Simulation summary

[vdW-DF-C09] BaSrV2O7 (No. 5) (remark: doubtful: the cell and its end members may not have kept one structure): mixing energy relative to Sr2V2O7 and Ba2V2O7 in the C2/m structure = -2.182 meV atom⁻¹